Calculated properties

crystal, symmetry, method, result
Ti3AlCN, P-3m1, r²SCAN, mean atomic volume 12.3 Å³/atom
tetragonal ZrMnGe, P4/nmm, r²SCAN, Bader partial charge averaged over Zr sites 1.38 e; Bader partial charge averaged over Mn sites 0.28 e; Bader partial charge averaged over Ge sites -1.65 e
Rb4Re6S13, C2/c, r²SCAN+rVV10, smallest sulfur–sulfur separation d_min 2.10 angstrom; nearest-neighbour Re–S distance 2.39 angstrom; nearest-neighbour Rb–S distance 3.16 angstrom
rhombohedral PbEu2I6, R-3m, r²SCAN+rVV10 shifted to the HSE06 gap, "long-wavelength refractive index 2.04; high-frequency dielectric constant 4.15; refractive index at a wavelength of 589 nm 2.13; long-wavelength Δn 0.065; Δn(589 nm) 0.096; E_onset (direct absorption, α = 1/μm) 2.77 eV"
BaCoSi2, Pmmn, r²SCAN, Ba 5d contribution to N(EF) in states per eV per Ba atom 0.66; Co 3d contribution to N(EF) in states per eV per Co atom 0.87; Si 3p contribution to N(EF) in states per eV per Si atom 0.30
orthorhombic SrCuZn3, Cmcm, r²SCAN, absorption cross section per unit volume of a small sphere in water from 400 to 700 nm 20 μm²/μm³; absorption cross section per unit volume of a small sphere in water from 700 to 1350 nm 3.3 μm²/μm³
monoclinic CaFeO2Cl, C2/m, r²SCAN+U, 44 component of the elastic stiffness tensor in Voigt notation 16.1 GPa; 55 component of the elastic stiffness tensor in Voigt notation 31.7 GPa; 66 component of the elastic stiffness tensor in Voigt notation 46.7 GPa; 15 component of the elastic stiffness tensor in Voigt notation 2.3 GPa; 25 component of the elastic stiffness tensor in Voigt notation 1.3 GPa; 35 component of the elastic stiffness tensor in Voigt notation 7.7 GPa
orthorhombic Cs3KCl4, Cmmm, r²SCAN+rVV10, mean atomic volume 38.7 Å³/atom
monoclinic Rb3LiTh2S6, C2/m, r²SCAN+rVV10, distance to the convex hull 21 meV atom⁻¹; crystal binding energy relative to isolated atoms 4.87 eV per atom; density 4.46 g/cm3; DFT+SOC formation energy -1.931 eV per atom
monoclinic Gd3YFe4O12, Pm, r²SCAN+U, spontaneous magnetization 0.36 T
tetragonal BiCuOTe, P4/nmm, r²SCAN, bulk modulus B0 75 GPa
tetragonal LaZnBi2, P4/nmm, r²SCAN+rVV10, La 5d contribution to N(EF) in states per eV per La atom 0.49; La 4f contribution to N(EF) in states per eV per La atom 0.14; Zn 3d contribution to N(EF) in states per eV per Zn atom 0.004; Bi 6s contribution to N(EF) in states per eV per Bi atom 0.029; Bi 6p contribution to N(EF) in states per eV per Bi atom 0.25
orthorhombic ZrCuAg2, Pmm2, r²SCAN, free-carrier plasma frequency 4.24 eV; root-mean-square Fermi velocity 5.16 ×10⁵ m/s; ρλ 14.6 ×10⁻¹⁶ Ω m²; plasma frequency along the direction where it is lowest 2.70 eV; maximum Drude plasma frequency 5.64 eV; resistivity–mean free path product along the best axis 8.78 ×10⁻¹⁶ Ω m²
orthorhombic TmPd2Si, Pnma, r²SCAN, Tm 5d contribution to N(EF) in states per eV per Tm atom 0.40; Pd 4d contribution to N(EF) in states per eV per Pd atom 0.14; Si 3p contribution to N(EF) in states per eV per Si atom 0.31
monoclinic Ag3HgBr2F6, C2/m, r²SCAN, average electron effective mass 1.00 m0
BaSrCa2Se4, P2/m, r²SCAN+rVV10, energy offset between the first and second valence bands 0.01 eV